{"formula": "Cu", "sg": "Fm-3m", "case": "atomic oxygen adsorbed on the (111) surface, fcc-hollow adsorption of O midway between close-packed steps (type B, triangular microfacet), 3-fold coordinated by terrace Cu, O–O spacing 7.6 Å in the step direction, unreconstructed vicinal (332) with 11.7 Å terraces", "xc": "DFT-PBEsol", "remark": "converged only to about 0.04 eV", "work function change relative to the clean surface [eV]": 0.23}
{"formula": "Au", "sg": "Fm-3m", "case": "point defect Re_Au", "xc": "DFT-PBEsol", "site-projected magnetic moment at the solute, μ_solute [μ_B]": 0.9, "change in total magnetic moment due to the defect [μ_B]": 1.4}
{"formula": "OsAl", "sg": "Pm-3m", "case": "B migration by the interstitial mechanism, under 1 bar each of B2H6 and H2, as if the solution stayed dilute and no compound formed", "xc": "PBEsol + harmonic transition-state theory on rescaled r2SCAN geometries and vibrations", "remark": "not checked against measurements", "log10 permeability in atoms/(m·s) at 100 °C": -7.9}
{"formula": "α-Al2O3", "case": "(v_Al–N_O) defect complex, minimum-energy configuration at every charge state", "xc": "DFT-HSE06", "remark": "the supercell may bias an open shell's anisotropy; not checked against measurements", "lowest principal value of the force dipole tensor at defect charge q = -3, Fermi level at the top of the valence band (positive when it dilates the crystal) [eV]": 2.1, "intermediate principal value of the elastic dipole tensor (positive = expansive) for charge state -3, Fermi level at the VBM [eV]": 20.5, "largest elastic dipole eigenvalue at charge -3, Fermi energy at the valence-band maximum (positive if the lattice expands) [eV]": 22.4}